Computed values

Hf4TaC5 (space group I4/m), neutral Ta-on-Hf antisite, 30-atom cell by r²SCAN -> average outward displacement of the defect's nearest neighbors -0.036 Å, maximum host-atom displacement 0.040 Å
Pt4GeSi (100) surface (space group C2/m, #12), 6.6 Å thick film by r2SCAN+SOC -> computed energy gap 0.00 eV